DFT results

1. Al<sub>3</sub>InP<sub>4</sub> (P-43m, No. 215), beryllium substituting for aluminum, ordered alloy: DD-RSH-CAM (remark: this charge state isn't settled) shortest Be–P bond length, q = 0 2.22 angstrom, Be off-site displacement, q = 0 0.01 angstrom